DFT results

| compound | case | method | remark | initial-state O 1s binding-energy shift (relative to its element's mean in the defect-free film) [eV] | initial-state O 1s binding-energy shift (relative to the same atom without the defect) [eV] |
|---|---|---|---|---|---|
| reduced-density amorphous InGaZnO$_4$ (ρ = 5.24 g cm⁻³) | O atom (bonded to 2 Ga and 1 Zn; 2.94 Å from the defect) at interstitial H (charge -1; as a hydroxyl; nearest metals Ga at 2.5 Å, Zn at 2.5 Å, In at 2.7 Å, Zn at 3.0 Å and In at 3.1 Å) | r2SCAN | not checked against measurements; a learned potential made the glass; it may ionize in a larger cell; metals trap two of the electrons, and in HSE06 such forms are almost never as stable as charge +1; includes a lasting rearrangement of the glass; without the cell's charged background, about 0.2 eV higher per unit of positive charge; with the core hole its sign may differ | 0.17 | -0.02 |